Calculated properties

With PBE, we obtain for ZnCd$_{2}$Se$_{3}$ in P3m1, trigonal a K$_{0}$ of 48 GPa. Calculations on ordered Ga$_{0.4}$In$_{0.6}$P in Imm2, orthorhombic with MACE-MPA-0 (machine-learned potential) yield a K$_{0}$ of 73 GPa. With PET-OMAD-S (machine-learned potential), we obtain for HfTa$_{4}$C$_{5}$ in C2/m, monoclinic a K$_{0}$ of 291 GPa. With MACE-MPA-0 (machine-learned potential), we obtain for PtRuGeSi in Pmn21 (remark: doubtful: it relaxed to a cell whose proportions differ from the given one's by over 8%) a K$_{0}$ of 174 GPa.